Simulation summary

## CaCN$_{2}$ (calcium carbodiimide) (space group R$\bar{3}$m)
HSE06 results
theoretical band gap: 4.77 eV

## wolframite-type gallium orthotantalate(010) surface
r²SCAN results
ionization potential: 7.64 eV

## threefold N beside Nb in HfO2, 2 nm on 1.6 nm of SiO2
HSE06 trap levels in a Markov noise model with charge-sheet steps results
log10 of the telegraph noise in µV: 1.94

## Zr$_{3}$Cu$_{4}$Ge$_{4}$(011) surface (space group Immm)
r²SCAN results
work function: 3.79 eV

## Li$_{2}$LaGaSe$_{4}$ (space group I$\bar{4}$2m)
r2SCAN+rVV10 results
formation energy: -1.50 eV/atom

## Ag3PS4 (space group Pmn21), interstitial H
r2SCAN, against HSE06's band edges results
defect's donor level, below the conduction-band bottom: 0.83 eV
interstitial hydrogen's acceptor level above the valence-band top: 1.42 eV
defect's deepest level, from the nearer band edge: 0.83 eV

## CsGdO2 (space group P63/mmc)
r²SCAN results
volume: 19.1 Å³/atom

## BaRh (space group Pm$\bar{3}$m)
PBE results
density: 7.52 g/cm³
energy above competing phases: 242 meV/atom
cohesive energy: 3.69 eV/atom
states at Fermi level: 0.57 per eV per atom

## K3NbS4 (space group Pnma)
HSE06 results
theoretical band gap: 3.31 eV

## BaCaAs (space group I4/mmm)
r2SCAN+rVV10 results
density: 4.36 g/cm³
energy above competing phases: 2 meV/atom
cohesive energy: 3.68 eV/atom
states at Fermi level: 0.23 per eV per atom

## NaTh$_{4}$Co$_{4}$ (space group Pmmn)
r2SCAN+rVV10 results
volume: 21.9 Å³/atom

## MgPdCl$_{4}$ (space group P$\bar{1}$)
HSE06 results
theoretical least direct gap: 2.16 eV

## LaRu$_{2}$B$_{2}$ (space group Fddd)
r²SCAN results
magnetic moment: 0.00 μB/atom

## CuFe$_{2}$S$_{6}$(010) surface (space group P2$_{1}$/c)
r2SCAN+rVV10 results
surface energy: 1.02 J/m2

## TaFeP (space group Pnma)
r²SCAN results
volume: 12.4 Å³/atom

## CuGaO$_{2}$ (dopant: Zn, doping density: 10^18.5/cm³, growth: 1100 °C at anion share 1 and Cu share 1)
Our DFT code (r2SCAN) results
remark: in holes, at the solubility limit
log10 of the doping limit per cm³: 20.39

## Zr$_{2}$ReRh(110) surface (space group Fm$\bar{3}$m)
r2SCAN+rVV10 results
work function: 4.32 eV

## Cu2HfTe3 (space group C2/m)
r2SCAN+rVV10 results
formation energy: -0.55 eV/atom

## MoAl$_{5}$ (space group R$\bar{3}$c)
r²SCAN results
density: 4.22 g/cm³
cohesive energy: 4.19 eV/atom
states at Fermi level: 0.229 per eV per atom
measured: MoAl5 (phase not stated): density 3.981 g/cm³ (X-ray)

## ErScOS$_{2}$ (space group P4/nmm)
r²SCAN results
remark: 4f levels left out
theoretical least direct gap: 0.24 eV

## Ca(N$_{3}$)$_{2}$ (calcium diazide) (space group Fddd)
an estimate of Eu²⁺'s light (r2SCAN+U ΔSCF and a learned potential's force constants) results
estimated Stokes shift of Eu²⁺: 0.77 eV
estimated width of Eu²⁺'s emission band at 300 K: 363 meV

## Li$_{3}$SbO$_{4}$ (lithium orthoantimonate) (space group P2/c)
DD-r2SCANH with spin-orbit coupling results
theoretical band gap: 6.81 eV

## strained Si (ε = +0.42%) doped to N_Ga = 1.5 × 10¹³ cm⁻³
VASP (PBEsol) results
binding energy: 41.4 meV
freeze-out temperature: 50.2 K

## CsLa$_{3}$SbTe (space group Immm), no spin
PBE results
volume: 42.4 Å³/atom